First-principles data

compound  space group  case  method  remark  result
ZrNi5Al4 (110)  P4/mmm  film thickness 6.1 Å  LDA  -  workfunction 4.32 eV
Sr9In3O2  P-3m1  neutral In vacancy (site 1 of 2), 28-atom cell  r2SCAN  -  DOS within ~0.4 eV of EF 0.679 states/eV per atom
Sc4As3Se  Pm-3m  -  MACE-MPA-0 (machine-learned potential)  -  Voigt–Reuss–Hill shear modulus 60.18 GPa; Young's modulus (Voigt–Reuss–Hill average) 145.7 GPa; C11 199.7 GPa; C12 25.78 GPa; C44 46.86 GPa; VRH Poisson's ratio 0.210
SrGeN2 (001)  P2_1/c  film thickness 10.5 Å  PBEsol  -  E_vac − E_CBM 1.86 eV
HfRhNiSn  F-43m  neutral nickel-on-tin antisite, 32-atom cell, μi = μi(pure element)  r2SCAN  -  energy of formation 1.16 eV
In2Ga4Te5Se  Cm  -  r2SCAN+D3(BJ)  -  lattice parameter along the a axis 17.73 Å; unit-cell edge length b 4.112 Å; cell parameter along the c axis 10.68 Å; theoretical density 5.393 g cm⁻³; average distance from each atom to its closest neighbor 2.600 Å; β angle of the conventional unit cell 104.2 degrees
ordered Cd0.75Hg0.25Se (010)  Pmc2_1  film thickness 14.9 Å  HSE06  -  computed minimum direct energy gap 1.537 eV
GaS  R-3m  titanium-on-gallium substitution, x_Ti = 25%  HSE06+D3(BJ)  -  computed gap between the highest occupied and lowest unoccupied levels 0.000 eV
CdHgS2  Fdd2  -  PBEsol  -  cell volume per atom 25.2 Å³/atom
Nb3Te4  P6_3/m  -  MS-B86bl  -  DOS within ~0.4 eV of EF 0.438 states/eV per atom
W3MoSe4Te4  Pm  bromine-on-tellurium substitution (site 3 of 4), x_Br = 25%  LDA  -  DOS within ~0.4 eV of EF 0.303 states/eV per atom
InGaAl6Sb8  Cm  -  PET-OMAD-S (machine-learned potential)  -  Voigt–Reuss–Hill shear modulus 25.63 GPa; Young's modulus (Voigt–Reuss–Hill average) 65.84 GPa; maximum zone-centre vibrational frequency of the computational cell 320.5 cm-1; ΔE_mix vs. P3m1 InAl3Sb4 and P3m1 GaAl3Sb4 -0.365 meV atom⁻¹; VRH Poisson's ratio 0.284; Vickers hardness (empirical model) 3.871 GPa
Sc8AgGa2  C2/m  -  r2SCAN  -  DOS within ~0.4 eV of EF 1.119 states/eV per atom; Voigt–Reuss–Hill shear modulus 25.54 GPa; Young's modulus (Voigt–Reuss–Hill average) 67.95 GPa; VRH Poisson's ratio 0.330; longitudinal sound velocity vl (polycrystalline) 4.926 km/s; vt (polycrystal) 2.479 km/s
Y2GaTe  C2/c  silicon-on-gallium substitution, 1 in every 10 substituted  PET-OMat-S (machine-learned potential)  -  substitution energy E_sub -0.33 eV
CsCrP2S7  C2  Sb substituting for S (site 4 of 4), 1 in 28  r2SCAN+rVV10  -  net spin magnetisation per cell 11 μB; largest atomic spin magnetic moment 2.924 μB
LaCrCl5F  I4mm  -  PBEsol  doubtful  hole eff. mass (directional harmonic avg.) 3.089 m_e
V3Ag2  I4/mmm  -  BLYP  doubtful: it includes the strain energy of another functional's geometry  formation energy per atom 0.17 eV/atom
LaCo2GeN  Cmcm  -  MACE-MPA-0 (machine-learned potential)  -  Voigt–Reuss–Hill shear modulus 55.30 GPa; Young's modulus (Voigt–Reuss–Hill average) 143.0 GPa; VRH Poisson's ratio 0.293; longitudinal sound velocity vl (polycrystalline) 4.862 km/s; vt (polycrystal) 2.630 km/s; ΘD (elastic) 360.3 K
Y3Pt2Au3  P31m  lutetium-on-yttrium substitution, 1 in every 9 substituted  PBEsol  -  DOS within ~0.4 eV of EF 0.554 states/eV per atom
ordered In0.125Al0.875N  Pm  silicon-on-nitrogen substitution (site 5 of 8), 1 in every 16 substituted  r2SCAN  -  computed maximum bandgap in the neighbourhood of the Fermi energy 1.001 eV; computed gap between the highest occupied and lowest unoccupied levels 0.000 eV
HfZrBi  I4mm  (110) surface, 13.2 Å film  optB86b-vdW  doubtful: it includes the strain energy of another functional's geometry  specific surface energy 1.41 J m-2
CaScZnGa  F-43m  -  PBEsol  -  frequency of the lowest Γ-point optical mode (negative values denote imaginary frequencies) 106.5 cm-1
Rb2CaMgBi2  P-4m2  -  r2SCAN+D3(BJ)  -  computed maximum bandgap in the neighbourhood of the Fermi energy 1.073 eV; computed gap between the highest occupied and lowest unoccupied levels 1.073 eV
Li5ReN4 (010)  Pmmn  film thickness 13.4 Å  MS-PBEl  -  E_vac − E_CBM 1.25 eV
CaMg6Zn6  P6/mmm  -  r2SCAN+D3(BJ)-ATM  -  cell volume per atom 18.3 Å³/atom
La2Sn2O7  Fd-3m  Re substituting for Sn, 1 in 8  r2SCAN  doubtful: two programs disagree under PBEsol  largest atomic spin magnetic moment 1.797 μB
YbOBr  P4/nmm  2D sheet, N = 3 layers  sX-LDA  4f levels left out  E_vac − E_CBM 2.65 eV
AgIn5Sb  I4mm  (100) surface, 4.9 Å film  LDA  doubtful: it includes the strain energy of another functional's geometry  specific surface energy 0.65 J m-2
TaNb2Mo2Si10 (001)  Fmmm  film thickness 11.4 Å  v2-sregTM  -  workfunction 3.84 eV
Cr2Mn3Al (110)  P4/mmm  film thickness 7.9 Å  PBEsol  doubtful  workfunction 4.99 eV
CuAl7  P1  neutral copper vacancy, 32 atoms per supercell  r2SCAN  -  average outward breathing displacement of the defect's nearest neighbours -0.002 Å; maximum host-atom displacement Δr_max 0.069 Å
Co3Si  I4/mmm  arsenic-on-silicon substitution, 1 in every 8 substituted  PBEsol  -  lattice parameter along the a axis 3.523 Å; cell parameter along the c axis 6.659 Å; mean dopant–neighbour distance over the 12 closest atoms 2.471 Å; volume change per atom 0.588 %